First-principles data

super-Cmcm InSb, molybdenum incorporated on the indium sublattice (site 1 of 2), 1 of 12 replaced by vdW-DF2 -> D(E) averaged from about 0.4 eV below to about 0.4 eV above E$_{F}$ 0.444 states/eV per atom, degree of spin polarisation around E$_{F}$ 1.34 %, M$_{tot}$ per cell 1.957 μB, largest local magnetic moment (spin contribution) 1.660 μB
yttrium tantalum oxide (YTaO$_{4}$) (I4$_{1}$md), (110) surface plane, d$_{slab}$ = 4.9 Å by hybrid DFT (HSE06) -> ⟨d$_{NN}$⟩ 1.923 Å, slab thickness d between the centres of the outermost atoms 4.745 Å, separation of the closest pair of atoms 1.816 Å
β-BiF$_{3}$ by HSE12s -> computed minimum direct energy gap 6.217 eV
Sc$_{4}$CNSe$_{2}$ (P2/m), neutral nitrogen-on-carbon antisite, 32-atom cell, chemical potentials of the pure elements by PET-OMAD-S (machine-learned potential) -> formation energy E$_{f}$ -2.26 eV
ZnCu$_{2}$AsS$_{4}$ (I-42m), phosphorus incorporated on the sulfur sublattice, 1 of 16 replaced by DFT-LDA -> D(E) averaged from about 0.4 eV below to about 0.4 eV above E$_{F}$ 0.302 states/eV per atom
intermetallic NiCu$_{4}$Al$_{2}$ (R3m) by hybrid DFT (HSE06) -> computed electronic band gap 0.00 eV
Z phase (CrTaN) by SCAN+rVV10 -> D(E) averaged from about 0.4 eV below to about 0.4 eV above E$_{F}$ 0.333 states/eV per atom
Bi$_{2}$AuAg$_{2}$K$_{2}$Fr (C2/m) by PET-MAD-S 1.6 (machine-learned potential) -> Hill-averaged shear modulus G$_{H}$ 10.17 GPa, E$_{VRH}$ 25.89 GPa, highest Γ-point phonon frequency of the simulation cell 170.0 cm⁻¹, mixing enthalpy with respect to R-3m FrK$_{2}$Au$_{3}$Bi$_{2}$ and R-3m FrK$_{2}$Ag$_{3}$Bi$_{2}$ -6.698 meV atom⁻¹, polycrystalline Poisson's ratio ν (Hill average) 0.272, polycrystalline longitudinal elastic wave velocity v$_{l}$ 2.196 km/s